crystal; symmetry; case; theory; remark; result
tetragonal CsN3; I4/mcm; mobile electrons; r2SCAN + SOC; -; "S at carrier concentration 1e+18 cm⁻³ and T = 300 K -546 μV K⁻¹; S at carrier concentration 1e+19 cm⁻³ and T = 300 K -350 μV K⁻¹; S at carrier concentration 1e+20 cm⁻³ and T = 300 K -176 μV K⁻¹; S at carrier concentration 1e+21 cm⁻³ and T = 300 K -77 μV K⁻¹"
orthorhombic BaCaZnSb2; Cmc21; valence-band holes; HSE06 + SOC; -; "S at carrier concentration 1e+18 cm⁻³ and T = 300 K 358 μV K⁻¹; S at carrier concentration 1e+19 cm⁻³ and T = 300 K 173 μV K⁻¹; S at carrier concentration 1e+20 cm⁻³ and T = 300 K 70 μV K⁻¹"
tetragonal In2SnS; I-42d; mobile electrons; HSE06 + SOC; -; "S at carrier concentration 1e+18 cm⁻³ and T = 300 K -114 μV K⁻¹; S at carrier concentration 1e+19 cm⁻³ and T = 300 K -39 μV K⁻¹"
tetragonal Ag2InGaSe4; I-4; valence-band holes; r2SCAN + SOC; The undoped crystal's own electrons and holes change the coefficient by 10 μV/K or more up to 10¹⁸ per cm³ at 600 K and up to 10¹⁹ at 900 K, and the second set's often at heavier doping and lower temperature too. Those values, of which some even have their sign reversed, hang on the gap, and on giving electrons and holes the same relaxation time. r2SCAN usually makes a gap too narrow. HSE06 gives these bands a gap of 1.15 eV; "S at carrier concentration 1e+18 cm⁻³ and T = 300 K 458 μV K⁻¹; S at carrier concentration 1e+19 cm⁻³ and T = 300 K 272 μV K⁻¹; S at carrier concentration 1e+20 cm⁻³ and T = 300 K 137 μV K⁻¹; S at carrier concentration 1e+21 cm⁻³ and T = 300 K 59 μV K⁻¹"
orthorhombic Cu2MoO4; Fddd; mobile electrons; r2SCAN + SOC; -; "S at carrier concentration 1e+18 cm⁻³ and T = 300 K -704 μV K⁻¹; S at carrier concentration 1e+19 cm⁻³ and T = 300 K -506 μV K⁻¹; S at carrier concentration 1e+20 cm⁻³ and T = 300 K -310 μV K⁻¹; S at carrier concentration 1e+21 cm⁻³ and T = 300 K -130 μV K⁻¹"
orthorhombic LaYZr2O7; Imma; mobile electrons; r2SCAN + SOC; -; "S at carrier concentration 1e+18 cm⁻³ and T = 300 K -472 μV K⁻¹; S at carrier concentration 1e+19 cm⁻³ and T = 300 K -278 μV K⁻¹; S at carrier concentration 1e+20 cm⁻³ and T = 300 K -110 μV K⁻¹; S at carrier concentration 1e+21 cm⁻³ and T = 300 K -28 μV K⁻¹"
tetrarooseveltite (BiAsO4); -; mobile electrons; HSE06 + SOC; -; "S at carrier concentration 1e+18 cm⁻³ and T = 300 K -569 μV K⁻¹; S at carrier concentration 1e+19 cm⁻³ and T = 300 K -371 μV K⁻¹; S at carrier concentration 1e+20 cm⁻³ and T = 300 K -185 μV K⁻¹; S at carrier concentration 1e+21 cm⁻³ and T = 300 K -56 μV K⁻¹"
monoclinic YIn3S6; P21/m; mobile electrons; r2SCAN + SOC; -; "S at carrier concentration 1e+18 cm⁻³ and T = 300 K -311 μV K⁻¹; S at carrier concentration 1e+19 cm⁻³ and T = 300 K -149 μV K⁻¹; S at carrier concentration 1e+20 cm⁻³ and T = 300 K -84 μV K⁻¹; S at carrier concentration 1e+21 cm⁻³ and T = 300 K -12 μV K⁻¹"
orthorhombic C6H8BKN4; Cmc21; valence-band holes; HSE06 + SOC; The holes are so heavy that they may hop rather than move in bands, which the calculation assumes; "S at carrier concentration 1e+18 cm⁻³ and T = 300 K 772 μV K⁻¹; S at carrier concentration 1e+19 cm⁻³ and T = 300 K 574 μV K⁻¹; S at carrier concentration 1e+20 cm⁻³ and T = 300 K 377 μV K⁻¹; S at carrier concentration 1e+21 cm⁻³ and T = 300 K 186 μV K⁻¹"
monoclinic BaB2S4; Cc; mobile electrons; r2SCAN + SOC; -; "S at carrier concentration 1e+18 cm⁻³ and T = 300 K -581 μV K⁻¹; S at carrier concentration 1e+19 cm⁻³ and T = 300 K -384 μV K⁻¹; S at carrier concentration 1e+20 cm⁻³ and T = 300 K -191 μV K⁻¹; S at carrier concentration 1e+21 cm⁻³ and T = 300 K -39 μV K⁻¹"
AgSbS; Pnma; holes; r2SCAN + SOC; The undoped crystal's own electrons and holes change the coefficient by 10 μV/K or more up to 10¹⁸ per cm³ at 300 K, up to 10¹⁹ at 600 K and up to 10²⁰ at 900 K, and the second set's often at heavier doping and lower temperature too. Those values, of which some even have their sign reversed, hang on the gap, and on giving electrons and holes the same relaxation time. r2SCAN usually makes a gap too narrow. HSE06 gives these bands a gap of 0.70 eV; "S at carrier concentration 1e+18 cm⁻³ and T = 300 K 364 μV K⁻¹; S at carrier concentration 1e+19 cm⁻³ and T = 300 K 194 μV K⁻¹; S at carrier concentration 1e+20 cm⁻³ and T = 300 K 76 μV K⁻¹; S at carrier concentration 1e+21 cm⁻³ and T = 300 K 41 μV K⁻¹"
tetragonal Mg3AsN; P4/mbm; mobile electrons; r2SCAN + SOC; -; "S at carrier concentration 1e+18 cm⁻³ and T = 300 K -462 μV K⁻¹; S at carrier concentration 1e+19 cm⁻³ and T = 300 K -271 μV K⁻¹; S at carrier concentration 1e+20 cm⁻³ and T = 300 K -119 μV K⁻¹; S at carrier concentration 1e+21 cm⁻³ and T = 300 K -35 μV K⁻¹"
rhombohedral MgAl10O16; R3m; mobile electrons; HSE06 + SOC; -; "S at carrier concentration 1e+18 cm⁻³ and T = 300 K -375 μV K⁻¹; S at carrier concentration 1e+19 cm⁻³ and T = 300 K -187 μV K⁻¹; S at carrier concentration 1e+20 cm⁻³ and T = 300 K -55 μV K⁻¹"
monoclinic Au2SeS; Cm; mobile electrons; HSE06 + SOC; -; "S at carrier concentration 1e+18 cm⁻³ and T = 300 K -427 μV K⁻¹; S at carrier concentration 1e+19 cm⁻³ and T = 300 K -238 μV K⁻¹; S at carrier concentration 1e+20 cm⁻³ and T = 300 K -92 μV K⁻¹; S at carrier concentration 1e+21 cm⁻³ and T = 300 K -21 μV K⁻¹"
orthorhombic ScGeSe3; Cmc21; mobile electrons; r2SCAN + SOC; The undoped crystal's own electrons and holes change the coefficient by 10 μV/K or more up to 10²¹ per cm³ at 300 K, up to 10²¹ at 600 K and up to 10²¹ at 900 K, and the second set's often at heavier doping and lower temperature too. Those values, of which some even have their sign reversed, hang on the overlap, and on giving electrons and holes the same relaxation time. r2SCAN can close a real gap. HSE06 gives these bands no gap; "S at carrier concentration 1e+18 cm⁻³ and T = 300 K 0 μV K⁻¹; S at carrier concentration 1e+19 cm⁻³ and T = 300 K 0 μV K⁻¹; S at carrier concentration 1e+20 cm⁻³ and T = 300 K 0 μV K⁻¹; S at carrier concentration 1e+21 cm⁻³ and T = 300 K 1 μV K⁻¹"
orthorhombic Sr3AlSb3; Cmce; mobile electrons; HSE06 + SOC; -; "S at carrier concentration 1e+18 cm⁻³ and T = 300 K -389 μV K⁻¹; S at carrier concentration 1e+19 cm⁻³ and T = 300 K -200 μV K⁻¹; S at carrier concentration 1e+20 cm⁻³ and T = 300 K -71 μV K⁻¹; S at carrier concentration 1e+21 cm⁻³ and T = 300 K -34 μV K⁻¹"
orthorhombic InBF4; Pnma; mobile electrons; HSE06 + SOC; -; "S at carrier concentration 1e+18 cm⁻³ and T = 300 K -522 μV K⁻¹; S at carrier concentration 1e+19 cm⁻³ and T = 300 K -326 μV K⁻¹; S at carrier concentration 1e+20 cm⁻³ and T = 300 K -145 μV K⁻¹; S at carrier concentration 1e+21 cm⁻³ and T = 300 K -48 μV K⁻¹"
orthorhombic Ag5(AsO4)F2; Amm2; valence-band holes; HSE06 + SOC; -; "S at carrier concentration 1e+18 cm⁻³ and T = 300 K 675 μV K⁻¹; S at carrier concentration 1e+19 cm⁻³ and T = 300 K 477 μV K⁻¹; S at carrier concentration 1e+20 cm⁻³ and T = 300 K 279 μV K⁻¹; S at carrier concentration 1e+21 cm⁻³ and T = 300 K 92 μV K⁻¹"
CsGaS2-mC16; C2/c; valence-band holes; HSE06 + SOC; -; "S at carrier concentration 1e+18 cm⁻³ and T = 300 K 683 μV K⁻¹; S at carrier concentration 1e+19 cm⁻³ and T = 300 K 485 μV K⁻¹; S at carrier concentration 1e+20 cm⁻³ and T = 300 K 289 μV K⁻¹; S at carrier concentration 1e+21 cm⁻³ and T = 300 K 117 μV K⁻¹"
rhombohedral ScI3; R-3; valence-band holes; HSE06 + SOC; -; "S at carrier concentration 1e+18 cm⁻³ and T = 300 K 536 μV K⁻¹; S at carrier concentration 1e+19 cm⁻³ and T = 300 K 340 μV K⁻¹; S at carrier concentration 1e+20 cm⁻³ and T = 300 K 159 μV K⁻¹; S at carrier concentration 1e+21 cm⁻³ and T = 300 K 41 μV K⁻¹"
Ca5Ga2Sb6; Pbam; holes; HSE06 + SOC; -; "S at carrier concentration 1e+18 cm⁻³ and T = 300 K 487 μV K⁻¹; S at carrier concentration 1e+19 cm⁻³ and T = 300 K 300 μV K⁻¹; S at carrier concentration 1e+20 cm⁻³ and T = 300 K 128 μV K⁻¹; S at carrier concentration 1e+21 cm⁻³ and T = 300 K 7 μV K⁻¹"
orthorhombic AlPS4; P222; valence-band holes; r2SCAN + SOC; -; "S at carrier concentration 1e+18 cm⁻³ and T = 300 K 572 μV K⁻¹; S at carrier concentration 1e+19 cm⁻³ and T = 300 K 375 μV K⁻¹; S at carrier concentration 1e+20 cm⁻³ and T = 300 K 189 μV K⁻¹; S at carrier concentration 1e+21 cm⁻³ and T = 300 K 54 μV K⁻¹"
double perovskite Ca2AlTaO6; -; mobile electrons; r2SCAN + SOC; -; "S at carrier concentration 1e+18 cm⁻³ and T = 300 K -587 μV K⁻¹; S at carrier concentration 1e+19 cm⁻³ and T = 300 K -391 μV K⁻¹; S at carrier concentration 1e+20 cm⁻³ and T = 300 K -212 μV K⁻¹; S at carrier concentration 1e+21 cm⁻³ and T = 300 K -89 μV K⁻¹"
tetragonal MgZn3Te4; I-42m; valence-band holes; r2SCAN + SOC; -; "S at carrier concentration 1e+18 cm⁻³ and T = 300 K 477 μV K⁻¹; S at carrier concentration 1e+19 cm⁻³ and T = 300 K 283 μV K⁻¹; S at carrier concentration 1e+20 cm⁻³ and T = 300 K 114 μV K⁻¹; S at carrier concentration 1e+21 cm⁻³ and T = 300 K 33 μV K⁻¹"